According to one-shot HSE06 on r²SCAN+rVV10 orbitals and geometries, a free-standing (111) film of 5 cation layers cut from non-polar orthorhombic (Pbcn) Hf0.5Zr0.5O2 (indexed on a 4.9 × 5.7 × 5.2 Å cell, Hf and Zr in alternate planes, bare) (remark: not checked against measurements; it may have no barrier to the lower form; only metastable) has a surface energy per unit area (mean of both faces) of 1.29 J/m² and an E − E(bulk monoclinic P21/c) of 471.0 meV per cation.
At the r²SCAN+rVV10 level, a substrate-free ZrO2 film with a thickness of 6 cation layers, cut parallel to the (010) plane of the polar Pca21 crystal (polar c direction, ε_∥ = -3% (biaxial), both faces bare) (remark: not checked against measurements) shows a surface energy per unit area (mean of both faces, relative to the equally strained crystal) of 2.13 J/m², an energy relative to the unstrained bulk monoclinic (P21/c) phase of 671.0 meV per cation, an excess energy of the equally strained parent bulk over the zero-strain bulk monoclinic polymorph (P21/c) of 111.9 meV per cation and a magnitude of the vacuum potential step across the slab of 0.03 eV.
At the LDA on r²SCAN+rVV10 geometries level, a freestanding HfO2 membrane with (100) faces and 6 cation layers, derived from the monoclinic P21/c polymorph (clean slab) (remark: not checked against measurements) shows a surface energy per unit area (mean of both faces) of 2.04 J/m², an E − E(bulk monoclinic P21/c) of 575.8 meV per cation and a magnitude of the vacuum potential step across the slab of 0.00 eV.